Compound  Space group  Method  Refractive index n_⊥ for polarisation normal to c  Index of refraction for c-polarized light
AgZnAsO4  I-4  DFT (r2SCAN)  1.878  1.814
hexagonal LiZnSb  P63mc, no. 186  DFT (r2SCAN)  3.746  3.902